diamond (Fd-3m) with Al on 3.12% of the C sites (5.5×10²¹ cm⁻³) (periodic array of neutral dopants, at the undoped r2SCAN lattice, no spin-orbit coupling) was studied in r²SCAN (remark: not checked against measurements; its carriers are neither clearly free nor bound; the valence band edge is ill-defined), where its calculated mean energy of the impurity band in the gap (above the valence band edge) equals 0.21 eV, its calculated bottom of the impurity band in the gap (above the valence band edge) equals -0.45 eV, its calculated top of the impurity band in the gap (above the valence band edge) equals 0.84 eV, its filling of the impurity band in the gap equals 59 %, its share on Al of the impurity band in the gap equals 13 % and its share on Al's neighbors of the impurity band in the gap equals 37 %.
4H-SiC (P63mc) with S on 2.78% of the C sites (1.3×10²¹ cm⁻³) (periodic array of neutral dopants, site beside 4 Si (hexagonal), at the undoped r2SCAN lattice, site symmetry m, no spin-orbit coupling) was studied in TASK on r2SCAN geometries (remark: not checked against measurements; another form is close in energy, and other methods may prefer it), where its calculated mean energy of the impurity band in the gap (above the valence band edge) equals 2.20 eV, its calculated bottom of the impurity band in the gap (above the valence band edge) equals 1.93 eV, its calculated top of the impurity band in the gap (above the valence band edge) equals 2.45 eV, its filling of the impurity band in the gap equals 100 %, its share on S of the impurity band in the gap equals 3 % and its share on S's neighbors of the impurity band in the gap equals 24 %.
In2O3 (Ia-3) with S on 4.17% of the O sites (1.9×10²¹ cm⁻³) (periodic array of neutral dopants, at the undoped r2SCAN lattice, no spin-orbit coupling) was studied in TASK on r2SCAN geometries (remark: not checked against measurements), where its calculated mean energy of the impurity band in the gap (above the valence band edge) equals 0.29 eV, its calculated bottom of the impurity band in the gap (above the valence band edge) equals 0.14 eV, its calculated top of the impurity band in the gap (above the valence band edge) equals 0.47 eV, its filling of the impurity band in the gap equals 100 %, its share on S of the impurity band in the gap equals 24 % and its share on S's neighbors of the impurity band in the gap equals 7 %.
SiGe (F-43m) with Se on 3.12% of the Si sites (7.3×10²⁰ cm⁻³) (ordered alloy, periodic array of neutral dopants, at the undoped r2SCAN lattice, site symmetry -43m, no spin-orbit coupling) was studied in r²SCAN (remark: not checked against measurements; its carriers are neither clearly free nor bound), where its calculated mean energy of the impurity band in the gap (above the valence band edge) equals 0.72 eV, its calculated bottom of the impurity band in the gap (above the valence band edge) equals 0.23 eV, its calculated top of the impurity band in the gap (above the valence band edge) equals 0.90 eV, its filling of the impurity band in the gap equals 93 %, its share on Se of the impurity band in the gap equals 12 % and its share on Se's neighbors of the impurity band in the gap equals 43 %.
Within r²SCAN, α-Ga₂O₃:Sb (R-3c) with Sb_Ga on 6.25% of Ga sites, 2.6×10²¹ cm⁻³ (periodic array of neutral dopants, at the undoped r2SCAN lattice, no spin-orbit coupling) (remark: not checked against measurements) is found to have a calculated mean energy of the impurity band in the gap (above the valence band edge) of 2.68 eV, a calculated bottom of the impurity band in the gap (above the valence band edge) of 2.21 eV, a calculated top of the impurity band in the gap (above the valence band edge) of 2.75 eV, a filling of the impurity band in the gap of 100 %, a share on Sb of the impurity band in the gap of 34 % and a share on Sb's neighbors of the impurity band in the gap of 53 %.
Within LAK on r2SCAN geometries, O-substituted 4H-SiC (P63mc, dopant concentration 7.6×10²⁰ cm⁻³, 1.56% of C positions) (periodic array of neutral dopants, site beside 4 Si (quasi-cubic), at the undoped r2SCAN lattice, site symmetry m, no spin-orbit coupling) (remark: not checked against measurements; another form is close in energy, and other methods may prefer it) is found to have a calculated mean energy of the impurity band in the gap (above the valence band edge) of 1.12 eV, a calculated bottom of the impurity band in the gap (above the valence band edge) of 0.97 eV, a calculated top of the impurity band in the gap (above the valence band edge) of 1.19 eV, a filling of the impurity band in the gap of 100 %, a share on O of the impurity band in the gap of 18 % and a share on O's neighbors of the impurity band in the gap of 38 %.